## K2UO2S2 in C2/m
DFT-r2SCAN results
calculated VBM–CBM gap: 1.65 eV